Calculated properties

AlGaAu₂Ba (Cmme), cadmium at the gold position (CdAu) (4-fold site), substitution level 1/12; rMS-RPBEl; DOS within ~0.4 eV of EF 0.529 states/eV per atom
W₃V₃N₄ (P4mm); rev-vdW-DF2; DOS within ~0.4 eV of EF 0.496 states/eV per atom
Ag₅Pd₂La₄ (P2/m); mTASK; DOS within ~0.4 eV of EF 0.569 states/eV per atom
InCrHf₂ (P4/mmm), neutral oxygen in an interstitial position (Oᵢ), 32-atom simulation cell; HSE; DOS within ~0.4 eV of EF 0.406 states/eV per atom
Nb₂PtS₄Se₂ (C2/m); DFT-LDA; DOS within ~0.4 eV of EF 0.183 states/eV per atom
ZnZr₈N₄ (P1̄), neutral zirconium vacancy (VZr) (site 1 of 2), 26-atom simulation cell; r²SCAN; DOS within ~0.4 eV of EF 0.586 states/eV per atom
Co5B2Si (Fmmm), neutral B vacancy, 32-atom cell; HSE (remark: doubtful: the cells may be in different spin or electronic states, so their differences needn't come from the stated change); DOS within ~0.4 eV of EF 0.183 states/eV per atom; spin polarization P close to the Fermi level 15.84 %; net μ_spin per cell 28.3 μ_B; largest local magnetic moment (spin contribution) 1.715 μ_B
MgCaBa (I4mm), silver at the magnesium position (AgMg), substitution level 1/9; HSE; DOS within ~0.4 eV of EF 0.901 states/eV per atom
Pt₉YCa₂ (C2/m), strontium at the calcium position (SrCa), substitution level 1/6; r2SCAN+D3(BJ); DOS within ~0.4 eV of EF 0.584 states/eV per atom
PdTi₆Sb (Pm3̄), nickel at the palladium position (NiPd), substitution level 1/4; MS0; DOS within ~0.4 eV of EF 1.059 states/eV per atom
SrPtSn3 (Fmm2); GGA-PBEsol; DOS within ~0.4 eV of EF 0.336 states/eV per atom
Pd₂Ca₅Ge (Fmmm), nickel at the palladium position (NiPd), substitution level 1/8; r²SCAN; DOS within ~0.4 eV of EF 0.499 states/eV per atom
TaHf₂S₃Se₃ (P3m1), neutral selenium vacancy (VSe) (site 3 of 3), 36-atom simulation cell; rVV10; DOS within ~0.4 eV of EF 0.415 states/eV per atom
Cr3Si-type SnMo₃; optB88-vdW; DOS within ~0.4 eV of EF 0.583 states/eV per atom
Mo₃Nb₂Ti (Cmm2), neutral molybdenum vacancy (VMo) (next to 8 Mo), 24-atom simulation cell; WC; DOS within ~0.4 eV of EF 1.098 states/eV per atom
GaCr₄Nb (F4̄3m), tin at the gallium position (SnGa), substitution level 1/4; mBEEF; DOS within ~0.4 eV of EF 0.568 states/eV per atom